First-principles data

We ran optB88-vdW on FeRuPt2 (No. 123) (remark: doubtful: it includes the strain energy of another functional's geometry) and found that its formation energy referenced to the P4/mmm phases of FePt and RuPt is 34.87 meV atom⁻¹.